First-principles data

Task: estimate the PET-OMat-S (machine-learned potential) result for Sc2RuNi (space group Fm-3m).
Answer: frequency of the lowest Γ-point optical mode (negative values denote imaginary frequencies) 153.7 cm⁻¹

Q: What does PET-OMat-S (machine-learned potential) give for CaRhCoP2 (space group I-4m2)?
A: The frequency of the lowest Γ-point optical mode (negative values denote imaginary frequencies) is 136.1 cm⁻¹.

Task: estimate the MACE-MPA-0 (machine-learned potential) result for Pd2AuIn2 (space group P4/mbm, No. 127).
Answer: frequency of the lowest Γ-point optical mode (negative values denote imaginary frequencies) 16.47 cm⁻¹

Task: estimate the DFT (PBEsol) result for BaLaNO (space group Pca21).
Answer: frequency of the lowest Γ-point optical mode (negative values denote imaginary frequencies) 41.04 cm⁻¹

Q: What does DFT (r2SCAN) give for KRhTe2 (space group R3m, No. 160)?
A: The frequency of the lowest Γ-point optical mode (negative values denote imaginary frequencies) is 88.86 cm⁻¹.

Task: estimate the DFT (PBEsol) result for V5Mo7 (space group C2/m, No. 12).
Answer: frequency of the lowest Γ-point optical mode (negative values denote imaginary frequencies) 113.1 cm⁻¹

Q: What does DFT (PBEsol) give for RbCo3O6 (space group C2/m)?
A: The frequency of the lowest Γ-point optical mode (negative values denote imaginary frequencies) is 52.33 cm⁻¹.

Task: estimate the DFT (PBEsol) result for V4MnAl (space group P4/mmm, No. 123).
Answer: frequency of the lowest Γ-point optical mode (negative values denote imaginary frequencies) 108.9 cm⁻¹